orthorhombic ScRhCuAu (No. 47) was studied in r²SCAN, where its calculated density equals 11.14 g/cm^3, its mean NN distance equals 2.688 angstrom, its cell parameter a equals 3.739 angstrom, its b lattice parameter equals 3.863 angstrom, its c equals 4.215 angstrom and its mean distance between the copper site and the 12 closest atoms equals 2.788 angstrom.
rhombohedral NaIrS$_2$ (No. 166) was studied in LDA (remark: without LO-TO splitting), where its highest phonon wavenumber at q = 0 (without LO–TO splitting) equals 354 cm^-1.
Within GGA-PBEsol, trigonal Be$_3$Hg$_3$S$_4$Se$_2$ (No. 156) (remark: without LO-TO splitting) is found to have a highest phonon wavenumber at q = 0 (without LO–TO splitting) of 617 cm^-1.
Within PBEsol+D3(BJ), tetragonal NaBaSF (No. 129) (+3.6% strain applied along the [001] axis) is found to have a V/N of 21.6 Å³ per atom.